Calculations on solution-phase oxidation of the Ge-Ge linkage of GeH2(OH)-GeH3 (a molecular cluster representing germanium) by H2O2 together with HF in water (nonconcerted oxidation, 3 additional explicit H₂O, 1 M preformed etchant complex) with LC-ωPBE-D3(BJ)/SMD//B3LYP-D4 (remark: this method missed its lab check; no saddle was found, so a constrained structure stands in for it) yield a Gibbs free energy of the first transition state (Ge-O bond formation and H transfer) relative to the separated reactants at 25 °C of 56.8 kJ mol⁻¹.
Calculations on the aqueous oxidation of the Ge-Ge bond of GeH(GeH3)(OH)-GeH3 (a cluster model of germanium) by H2SO5 (3 further explicit waters, etchant at 1 mol/L, its parts already together, multistep oxidation) with LC-ωPBE-D3(BJ)/SMD//B3LYP-D4 (remark: this method missed its lab check; no saddle was found, so a constrained structure stands in for it) yield a ΔG_TS1 relative to the sum of the isolated reactants (Ge–O bond making, T = 25 °C) of 22.6 kJ mol⁻¹.
With LC-ωPBE-D3(BJ)/SMD//B3LYP-D4, we obtain for the aqueous reaction between the NH2O⁻ anion and Si(SiH3)2F-H (a cluster analogue of silicon) that breaks the Si–H bond (3 added explicit waters, c(etchant) = 1 mol/L, along the associative path) (remark: this method missed its lab check; no saddle was found, so a constrained structure stands in for it) a Gibbs free energy of the first transition state (Si-O bond formation and H transfer) relative to the separated reactants at 25 °C of 26.5 kJ mol⁻¹.
With PBE0-D3(BJ)/SMD//B3LYP-D4, we obtain for the oxidation of the Ga–P bond in the GaP cluster model Ga(OH)2(H2O)-PH2 by Cl2 in aqueous solution (microsolvated by 3 additional H2O, c(etchant) = 1 mol/L, oxidation in multiple steps) (remark: this method missed its lab check; no saddle was found, so a constrained structure stands in for it; includes the metal's uptake of water; the metal may hold too few waters) a ΔG_TS1 vs. separate reactants (P-Cl forms, Cl-Cl breaks, 25 °C) of -4.0 kJ mol⁻¹.
Calculations on the aqueous cleavage of the Si-N bond of SiF3-NHSiH3 (a cluster model of silicon nitride) by OH⁻ (4 further explicit waters, etchant at 1 mol/L, associative path) with LC-ωPBE-D3(BJ)/SMD//B3LYP-D4 (remark: this method missed its lab check; the vibrations don't confirm a saddle) yield a Gibbs free energy of the first transition state (Si-O bond formation and H transfer) relative to the separated reactants at 25 °C of 28.8 kJ mol⁻¹.
With ωB97M-V/C-PCM//B3LYP-D4, we obtain for the cleavage of the Si–O bond by aqueous HF2⁻ in the Si(OSiH3)F2-OSiH3 cluster model of SiO2 (4 added explicit waters, c(etchant) = 1 mol/L, along the associative path) (remark: this method missed its lab check; in ωB97M-V/SMD it lies below a neighboring minimum, so is no barrier from that side) a ΔG_TS1 relative to the sum of the isolated reactants (Si–F bond making, T = 25 °C) of 32.1 kJ mol⁻¹ and a G(TS3, H transfer) − G(isolated reactants) at 25 °C of -6.4 kJ mol⁻¹.
With LC-ωPBE-D3(BJ)/SMD//B3LYP-D4, we obtain for the aqueous cleavage of the Ge-Ge bond of Ge(OGeH3)2(GeH3)-GeH3 (a cluster model of germanium under its native oxide) by F⁻ (reactants plus 3 explicit H2O, etchant conc. 1 M, direct non-adduct route) (remark: this method missed its lab check; no saddle was found, so a constrained structure stands in for it) a relative Gibbs free energy of TS1 (Ge-F bond making, Ge-Ge bond breaking, 25 °C, separated reactants = 0) of 134.8 kJ mol⁻¹.
With DLPNO-CCSD(T)/CBS//B3LYP-D4 plus ωB97M-V/SMD solvation, we obtain for Si-O bond breaking by F⁻(aq) in SiGe modeled as a SiH2(GeH3)-OH cluster (3 added explicit waters, c(etchant) = 1 mol/L, along the associative path) (remark: this method missed its lab check; no saddle was found, so a constrained structure stands in for it) a ΔG_TS1 relative to the sum of the isolated reactants (Si–F bond making, T = 25 °C) of 53.1 kJ mol⁻¹ and a ΔG(TS2, Si–O cleavage + H transfer) vs. separated reactants at 25 °C of 84.7 kJ mol⁻¹.
Calculations on the rupture of the Si–N linkage of Si(NH2)2(OH)-NHSiH3, a molecular model of silicon nitride, by HF together with acetic acid in aqueous medium (explicit solvation by 3 extra waters, 1 molar etchant in preassociated form, associative channel) with ωB97M-V/SMD//B3LYP-D4 (remark: this method missed its lab check) yield a ΔG_TS1 relative to the sum of the isolated reactants (Si–F bond making, T = 25 °C) of -3.5 kJ mol⁻¹, a relative free energy ΔG of the adduct IM1 at 25 °C (separated reactants taken as zero) of -54.0 kJ mol⁻¹ and a ΔG(TS3, Si–O formation) vs. separated reactants at 25 °C of -42.5 kJ mol⁻¹.
Calculations on Si–C bond breaking by OH⁻ ions in aqueous solution for SiF3–CH2F, a cluster model of an unexposed or plasma-treated low-k dielectric film (3 added explicit waters, c(etchant) = 1 mol/L, along the associative path) with r2SCAN-D4/SMD//B3LYP-D4 (remark: this method missed its lab check; no saddle was found, so a constrained structure stands in for it) yield a Gibbs free energy of the first transition state (Si-O bond formation and H transfer) relative to the separated reactants at 25 °C of 30.3 kJ mol⁻¹.
Calculations on Si–Si oxidation by HO2⁻(aq) in silicon modeled as the SiH(SiH3)2-SiH3 cluster (1 explicit waters beyond the reactants, c(etchant) = 1 mol/L, multistep oxidation) with DLPNO-CCSD(T)/CBS//B3LYP-D4 plus ωB97M-V/SMD solvation (remark: this method missed its lab check; in ωB97M-V/SMD it lies below a neighboring minimum, so is no barrier from that side; with so few waters the separated reactants lie too high, so the etchant seems too reactive) yield a ΔG_TS1 relative to the sum of the isolated reactants (Si–O bond making, T = 25 °C) of 32.0 kJ mol⁻¹.
Calculations on the cleavage by aqueous HF of the Ti–N bond in a Ti(OH)3-NH2 cluster modeling the oxidized surface of titanium nitride (3 extra explicit H2O, [etchant] = 1 M, incoming ligand coordinates to the metal first) with PBE0-D3(BJ)/SMD//B3LYP-D4 (remark: this method missed its lab check; includes the metal's uptake of water; the metal may hold too few waters) yield a ΔG_TS1 relative to the sum of the isolated reactants (Ti–F bond making, T = 25 °C) of 7.4 kJ mol⁻¹, a ΔG of the intermediate vs. separated reactants (bond intact, new ligand other than H2O on the metal, 25 °C) of -36.2 kJ mol⁻¹ and a Gibbs free energy change ΔG on going from the separated reactants to the second TS (Ti–N scission) at 25 °C of -7.4 kJ mol⁻¹.
With ωB97M-V/SMD//B3LYP-D4, we obtain for aqueous Hf-O scission with H3PO4 as the etching species (Hf(OH)3-OHf(OH)3 cluster for HfO2) (microsolvated with 1 extra explicit H₂O, c(etchant) = 1 mol L⁻¹, new group adds to the metal first) (remark: this method missed its lab check; in ωB97M-V/SMD it lies below a neighboring minimum, so is no barrier from that side; includes the metal's uptake of water; the metal may hold too few waters; forms with a further bridge, which can be much lower, were left out) a ΔG_TS1 relative to the sum of the isolated reactants (Hf–O bond making, T = 25 °C) of -48.7 kJ mol⁻¹.
Calculations on the cleavage of the Si–O bond by aqueous OH⁻ in the SiF3-OSiH3 cluster model of SiO2 (2 added explicit waters, c(etchant) = 1 mol/L, along the associative path) with r2SCAN-D4/SMD//B3LYP-D4 (remark: this method missed its lab check; no saddle was found, so a constrained structure stands in for it) yield a Gibbs free energy of the first transition state (Si-O bond formation and H transfer) relative to the separated reactants at 25 °C of 28.3 kJ mol⁻¹.
With PBE0-D3(BJ)/SMD//B3LYP-D4, we obtain for the aqueous cleavage of the Ge-Ge bond of GeH-Ge at a corner of a ten-atom cage cut from germanium and capped with H, as on a (111) face (a cluster model of germanium) by water (3 further explicit waters, in pure water, direct path with no adduct) (remark: this method missed its lab check; no saddle was found, so a constrained structure stands in for it) a relative Gibbs free energy of TS1 (Ge-O bond making, Ge-Ge bond breaking, 25 °C, separated reactants = 0) of 168.7 kJ mol⁻¹.
Calculations on Ge–Sn bond oxidation by peracetic acid in water (Ge(OH)3–SnH3 cluster model of GeSn) (microsolvated by 3 additional H2O, c(etchant) = 1 mol/L, oxidation in multiple steps) with ωB97M-V/C-PCM//B3LYP-D4 (remark: this method missed its lab check; a structure keeps a stray imaginary mode) yield a ΔG_TS1 relative to the sum of the isolated reactants (Ge–O bond making, T = 25 °C) of 82.1 kJ mol⁻¹.
Calculations on aqueous Ta-O scission with H3PO4 as the etching species (TaO(OH)2-OTaO(OH)2 cluster for Ta2O5) (microsolvated with 1 extra explicit H₂O, c(etchant) = 1 mol L⁻¹, new group adds to the metal first) with LC-ωPBE-D3(BJ)/SMD//B3LYP-D4 (remark: this method missed its lab check; in ωB97M-V/SMD it lies below a neighboring minimum, so is no barrier from that side; includes the metal's uptake of water; the metal may hold too few waters; forms with a further bridge, which can be much lower, were left out) yield a ΔG_TS1 relative to the sum of the isolated reactants (Ta–O bond making, T = 25 °C) of -42.9 kJ mol⁻¹.
Calculations on Ge–Si bond oxidation by peracetic acid in water (Ge(OH)3–SiH3 cluster model of SiGe) (microsolvated by 3 additional H2O, c(etchant) = 1 mol/L, oxidation in multiple steps) with r2SCAN-D4/SMD//B3LYP-D4 (remark: this method missed its lab check) yield a Gibbs energy of the first transition state relative to the separated reactants (Si-O forms, Ge-Si breaks and 3 H transfers, 25 °C) of 49.4 kJ/mol, a G(intermediate) − G(separated reactants) at 25 °C (bond cleaved, no new bond in its place) of 11.8 kJ mol⁻¹ and a Gibbs energy of the second transition state relative to the separated reactants (Ge-O forms, O-O breaks and H transfer, 25 °C) of 5.3 kJ/mol.
Calculations on the reaction Si(SiH3)(OH)2-SiH3 + H2O (Si-Si cleavage, aqueous, Si cluster model) (associative mechanism, in pure water, 6 extra water molecules treated explicitly) with ωB97M-V/C-PCM//B3LYP-D4 (remark: this method missed its lab check; in ωB97M-V/SMD it lies below a neighboring minimum, so is no barrier from that side) yield a Gibbs free energy of the first transition state (Si-O bond formation and H transfer) relative to the separated reactants at 25 °C of 82.2 kJ mol⁻¹.
With LC-ωPBE-D3(BJ)/SMD//B3LYP-D4, we obtain for the aqueous oxidation of the Si-H bond of Si(SiH3)(PH2)(OH)-H (a cluster model of silicon with phosphorus) by peracetic acid (microsolvated by 3 additional H2O, c(etchant) = 1 mol/L, oxidation in multiple steps) (remark: this method missed its lab check; in ωB97M-V/SMD it lies below a neighboring minimum, so is no barrier from that side) a Gibbs free energy of the first transition state (Si-O bond formation and H transfer) relative to the separated reactants at 25 °C of 66.5 kJ mol⁻¹.